PBE run on PtPdSi2 (space group Pmn2_1), -3% biaxial strain in the (001) plane finished: cell volume per atom = 14.8 Å3/atom
MACE-MPA-0 (machine-learned potential) run on Mg3CdSnSiO8 (space group R3m) finished: cell volume per atom = 11.5 Å3/atom